DFT results

cubic KI(001) in #225, thickness t = 17.5 Å / GGA-PBE / conduction band minimum below the vacuum level: 1.83 eV [measured: KI (Fm-3m): electron affinity 1.1 eV]
rhombohedral Ga4CdAs4S(11-20) in #160, thickness t = 4.0 Å / DFT-LDA / conduction band minimum below the vacuum level: 3.71 eV
tetragonal CuBiSeO(100) in #129, thickness t = 3.9 Å / PBE+D4 / conduction band minimum below the vacuum level: 3.23 eV
CrOBr, 2D form / PBE+rVV10L+U / conduction band minimum below the vacuum level: 4.82 eV
monoclinic W2SSe3 in #12, 2D form, number of layers: 2 / r²SCAN+D3(BJ) / conduction band minimum below the vacuum level: 3.92 eV
zinc-blende InSb in F-43m, (110) surface, 11.7 Å film / GGA-PBE / conduction band minimum below the vacuum level: 4.04 eV [measured: electron affinity 4.59 eV (single crystal, (110) face, photoelectric threshold minus gap)]
MgH2O2, Cd_{Mg} in a sheet, 1/7 substitution / WC / conduction band minimum below the vacuum level: 1.21 eV
Janus SnSSe, 2D form, 1 ML / GGA-PBEsol (remark: doubtful) / conduction band minimum below the vacuum level: 5.44 eV
rhombohedral CaSiGe(11-20) in #160, thickness t = 9.7 Å / GGA-PBEsol / conduction band minimum below the vacuum level: 3.13 eV
tetragonal Al4GaAs5(100) in #82, thickness t = 4.5 Å / HSE (remark: doubtful: the step to a band edge, which was taken from another method's bands, may not hold here) / conduction band minimum below the vacuum level: 4.46 eV
trigonal Pb3SnC2Ge2(11-20) in #156, thickness t = 4.1 Å / GGA-PBE / conduction band minimum below the vacuum level: 4.04 eV
w-BN(10-10), thickness t = 11.0 Å / GGA-PBE / conduction band minimum below the vacuum level: 2.59 eV [measured: BN (cubic, F-43m): electron affinity -0.3 eV]